First-principles data

1. tetragonal PtAu (P4/nmm), 2 + 2 superlattice: r²SCAN phonon-limited basal-plane resistivity at room temperature 9.866 uOhm cm, phonon-limited resistivity along the c axis at room temperature 12.60 uOhm cm, λ_ep 0.387, electronic mean free path ℓ at room temperature 11.52 nm [experiment: Au0.5Pt0.5 (alloy): resistivity = 43.5 μΩ cm (quenched single-phase solid solution, approximate maximum near 50% Au)]
2. rhombohedral Ba2IrCu (R3m): r²SCAN (remark: doubtful) phonon-limited basal-plane resistivity at room temperature 27.69 uOhm cm, phonon-limited resistivity along the c axis at room temperature 15.32 uOhm cm, λ_ep 0.091, electronic mean free path ℓ at room temperature 28.21 nm
3. tetragonal Al2NP (P-4m2): GGA-PBEsol (remark: doubtful) phonon-limited basal-plane resistivity at room temperature 52.22 uOhm cm, phonon-limited resistivity along the c axis at room temperature 50.96 uOhm cm, λ_ep 0.142, electronic mean free path ℓ at room temperature 24.74 nm
4. Mg2Pt4Ag2B (I4/mmm): r²SCAN phonon-limited basal-plane resistivity at room temperature 9.372 uOhm cm, phonon-limited resistivity along the c axis at room temperature 6.665 uOhm cm, λ_ep 0.211, electronic mean free path ℓ at room temperature 19.77 nm